| Compound | System | Functional | Remark | Result |
|---|---|---|---|---|
| amorphous In-Zn-O with In:Zn = 1:1 | In atom (bonded to 6 O; 2.76 Å from the defect) at interstitial H (charge -1; as H on metal; nearest metals Zn at 1.7 Å, In at 1.8 Å, Zn at 2.5 Å, In at 2.8 Å and Zn at 3.3 Å) | LAK on r²SCAN geometries | such values missed their lab check, which had only other elements; a learned potential made the glass; usually not the lowest form at this charge | quadrupole coupling C_Q of ¹¹⁵In 160 MHz |
| one Re adatom on unsupported graphene with a tri-vacancy | - | r²SCAN+rVV10 | this method missed its lab check; a second code binds it more weakly | binding energy (at its deepest site, against the free atom, positive if bound) 9.45 eV; energy relative to the free atom (at the transition state for passing through) -9.20 eV |
| alpha-GeSe | Si substituting for Se | r²SCAN+rVV10 | - | Bader charge of the Si atom (defect charge 0) 0.23 e; Bader charge of the Si atom (defect charge -2) -0.11 e |
| amorphous 2:1:2 indium-gallium-zinc oxide | O atom (neighbours Ga at 1.92 Å (which has 5 O), Zn at 2.00 Å (4 O), In at 2.04 Å (5 O)), defect-free, melt-quenched sample 2, broadened by 1 eV, energy scale aligned to the experimental peak of ZnO | r²SCAN with half a core hole | not checked against measurements; a learned potential made the glass | peak cross-section of the O K-edge absorption (1st of 4 peaks) 1.34 Mb; peak cross-section of the O K-edge absorption (2nd of 4 peaks) 0.59 Mb; peak cross-section of the O K-edge absorption (3rd of 4 peaks) 0.57 Mb; peak cross-section of the O K-edge absorption (4th of 4 peaks) 0.60 Mb |
| gas-phase reaction cyclo[CH(SiCl3)CHCHCHCH] → cyclo[C(SiCl2)CHCHCHCH] + HCl | - | transition-state theory on PBE0-D3(BJ) with Lindemann falloff | the same calculation in ωB97M-V missed its lab check on main-group rates; the saddle lies below the separated products | log10 of the rate constant in s⁻¹ (300 °C, in 100 Pa of N2) -12.0 |
| gaseous Ru(OAc)⁺ | triplet, cation of: (acetato)ruthenium | B2GP-PLYP-D3(BJ)//ωB97X-D3(BJ) | - | electronic energy of the quintet relative to the triplet 0.27 eV |
| single interstitial Ru atom in a-Ru₇₀Ta₃₀ | optimized from starting points in the largest free-volume pockets, avg. over sites | r2SCAN | not checked against measurements; a learned potential made the glass; other atoms move most in some hops | solution energy at the easiest hop's saddle (against bulk Ru) 1.91 eV |
| N vacancy close to the Si(111)/Si₃N₄ interface | at a depth of 3.6 Å in amorphous Si₃N₄ from interface 2, 3-fold coordinated by Si | HSE06 | one site in one model; one charge is only metastable; the glass itself may hold the carrier; includes a wider rearrangement of the stack; its rebonding leaves an atom further out short of a bond; not converged with the cell's size; this method missed its lab check; includes rebonding | mass-weighted displacement ΔQ between the charge states (+1/-1) 13.0 amu^½ Å |
| OH on Mo(321) | slab area 1.11 × 10⁻¹⁴ cm² per cell | optB88-vdW//rev-vdW-DF2 | - | mean formation energy per adsorbate (0.9 per nm², against H2O(g) and H2(g)) -1.86 eV; mean formation energy per adsorbate (3.6 per nm², against H2O(g) and H2(g)) -1.85 eV; mean formation energy per adsorbate (5.4 per nm², against H2O(g) and H2(g)) -1.79 eV; mean formation energy per adsorbate (7.2 per nm², against H2O(g) and H2(g)) -1.68 eV; mean formation energy per adsorbate (9.0 per nm², against H2O(g) and H2(g)) -1.59 eV; mean formation energy per adsorbate (10.8 per nm², against H2O(g) and H2(g)) -1.50 eV |
| gaseous TaOI2 | name: diiodooxotantalum | PBE0-D3(BJ)//ωB97X-D3(BJ) | not checked against measurements; probably a little low, as the bonds to iodine come out too short | vertical electron affinity 1.86 eV |
| SiMe2(NMe2)2 adsorbed on α-cristobalite SiO2(101) with 4.9 single silanols per nm² | intact molecule, surface coverage 0.61 nm^-2 | RPBE-D3//r²SCAN+rVV10 | the same calculation in r2SCAN+rVV10 missed its lab check | adsorption energy (negative if bound) -0.99 eV |
| pristine Cu(111) | reaction Ru(EtCp)2 → Ru(EtCp)* + EtCp* (Ru(EtCp)2 = bis(ethylcyclopentadienyl)ruthenium) at a full inhibitor layer of aniline (bound by aniline → C6H6N* + ½ H2; 5.4 per nm²), 1.48 nm² supercell, gas pressure 10 Pa | transition-state theory on optB88-vdW//r²SCAN+rVV10 | not checked against measurements; a surface atom is drawn up, over an unknown barrier; from a constrained structure, not a true saddle; with estimated vibrations | log10 of the rate constant of the reaction from the adsorbed state in s⁻¹ (250 °C) -17.4 |